{"compound": "ZrTi5C6", "space_group": "P-3m1", "system": "neutral Ti vacancy (site 2 of 3), 48-atom cell", "method": "PBEsol", "remark": "doubtful: the cell's symmetry or starting geometry may have kept it from a lower structure", "DOS near EF (about ±0.4 eV) [states/eV per atom]": 0.246}
{"compound": "Hf₃In₄", "space_group": "P4/mbm, No. 127", "method": "HSE06", "DOS near EF (about ±0.4 eV) [states/eV per atom]": 0.501}
{"compound": "ordered W₀.₅Mo₀.₅Rh", "space_group": "Pmm2, No. 25", "system": "neutral W-on-Rh antisite defect (W_Rh) (site 2 of 2), 32-atom cell", "method": "PBEsol", "DOS near EF (about ±0.4 eV) [states/eV per atom]": 0.806}
{"compound": "ordered Mg₀.₅Zn₀.₅La", "space_group": "P4/mmm, No. 123", "system": "substitutional Zr impurity at the La site (Zr_La), 1 in 16", "method": "HSE06", "DOS near EF (about ±0.4 eV) [states/eV per atom]": 0.756}
{"compound": "TiVO3", "space_group": "P1", "method": "r²SCAN", "remark": "not the ground state", "DOS near EF (about ±0.4 eV) [states/eV per atom]": 0.334, "DOS spin polarization near EF [%]": -4.71, "maximum spin magnetic moment on a single atom [μB]": 1.877}
{"compound": "L12 PdCu₃", "system": "substitutional vanadium impurity at the Cu site, 1 in 24", "method": "PBEsol", "DOS near EF (about ±0.4 eV) [states/eV per atom]": 0.399, "DOS spin polarization near EF [%]": 8.32, "net spin magnetisation per cell [μB]": 0.572, "maximum spin magnetic moment on a single atom [μB]": 0.510}
{"compound": "W₃Ru₃Pt₂", "space_group": "Pmmm, No. 47", "method": "r²SCAN", "DOS near EF (about ±0.4 eV) [states/eV per atom]": 0.593}
{"compound": "PdNb₂Se₆", "space_group": "C2/m, No. 12", "system": "neutral Nb self-interstitial (Nbᵢ), 27-atom cell", "method": "r2SCAN+rVV10", "DOS near EF (about ±0.4 eV) [states/eV per atom]": 0.305}